formula; symmetry; theory; remark; magnetic moment [μB per atom]
CaSc2O4; Fd-3m; DFT (PBEsol); -; 0.0
Al2 As2 Ca1; P6_3/mmc; r2SCAN meta-GGA; -; 0.0
CuAu-type copper gallium disulfide; -; r2SCAN+rVV10; -; 0.0
NaAlZrO4; Pnma; HSE06 hybrid DFT; -; 0.0
As31 Eu1 In31 S1; R3m; r2SCAN+rVV10; the magnetic order is undecided; 0.1
ZnAl2SiN4; Pmn21; r2SCAN meta-GGA; -; 0.0
Al1 Fe2 Ge1; Fm-3m; r2SCAN meta-GGA; -; 0.0
Be2 Mg1 Te4 Zn1; Pc; r2SCAN meta-GGA; -; 0.0
La2Se3; Pnma; HSE06+D3; -; 0.0
Cs2 Mn1 Se2; Ibam; r2SCAN+rVV10; -; 0.0
N1 Sb3 Th1; P4/nmm; r2SCAN+rVV10; -; 0.0
Fe8 Ni1 Te8; Cmm2; r2SCAN meta-GGA; -; 0.0
B10 C10 Li14 Pt5; P3m1; r2SCAN+D4; -; 0.0
C5 Ta5 Zr1; C2/m; r2SCAN meta-GGA; -; 0.0
Na8 O6 U1; R-3; r2SCAN meta-GGA; the magnetic order is undecided; 0.1
Al4 Co1 Na1; Pmma; r2SCAN meta-GGA; -; 0.0